Calculations on GaSrLi (I4/mmm) with DFT (r2SCAN) yield a principal component of the electric field gradient at the lithium site of -0.25 ×10²¹ V/m², an asymmetry parameter of the electric field gradient at Li of 0.67, a modulus of the lithium nuclear quadrupole coupling e²Qq/h of 0.239 MHz, a highest-frequency Li NQR line of 0.128 MHz, a principal component of the electric field gradient at the strontium site of 1.75 ×10²¹ V/m² and an asymmetry parameter of the electric field gradient at Sr of 0.00.
Calculations on W4Ta (I4/m) with DFT (r2SCAN) yield a principal component of the electric field gradient at the tantalum site of -3.00 ×10²¹ V/m², an asymmetry parameter of the electric field gradient at Ta of 0.00, a modulus of the tantalum nuclear quadrupole coupling e²Qq/h of 230 MHz, a highest-frequency Ta NQR line of 49.2 MHz, a principal component of the electric field gradient at the tungsten site of -2.68 ×10²¹ V/m² and an asymmetry parameter of the electric field gradient at W of 0.42.
Calculations on PaLa3K3S8 (R-3m) with r2SCAN+rVV10 yield a principal component of the electric field gradient at the potassium site of -1.24 ×10²¹ V/m², an asymmetry parameter of the electric field gradient at K of 0.06, a modulus of the potassium nuclear quadrupole coupling e²Qq/h of 1.80 MHz, a highest-frequency K NQR line of 0.903 MHz, a principal component of the electric field gradient at the lanthanum site of 7.81 ×10²¹ V/m² and an asymmetry parameter of the electric field gradient at La of 0.25.
Calculations on Ga2TlKCl8 (R-3) with r2SCAN+rVV10 yield a principal component of the electric field gradient at the gallium site of -0.85 ×10²¹ V/m², an asymmetry parameter of the electric field gradient at Ga of 0.00, a modulus of the gallium nuclear quadrupole coupling e²Qq/h of 3.52 MHz and a highest-frequency Ga NQR line of 1.76 MHz.